Calculated properties

α-quartz SiO2 (P3221), interstitial H next to interstitial H, charge -1, spin 1/2, about C2 symmetry, nucleus: O with 2 Si at 1.58 to 1.73 Å, 2.23 Å from the atom with the most spin, mean of 2 alike by r2SCAN on HSE06 geometries (remark: this charge is never the stable one; in a test radical the isotropic part was over 25% off the all-electron value) => ¹⁷O A<sub>iso</sub> 0.82 MHz, ¹⁷O dipolar hyperfine coupling T (A∥ = a<sub>iso</sub> + 2T) -5.57 MHz